{"formula": "zinc blende BeS", "sg": "F-43m, cubic", "case": "-3% uniaxial deformation along [001]", "xc": "PBEsol+D3(BJ)-ATM", "electron effective mass [m0]": 0.36}
{"formula": "MgZnO2", "sg": "Pmc21", "case": "-1.6% uniaxial strain along [100]", "xc": "PET-MAD-S 1.6 (machine-learned potential)", "wavenumber of the lowest-lying optical phonon at the Brillouin zone centre (negative if imaginary) [1/cm]": 95.87}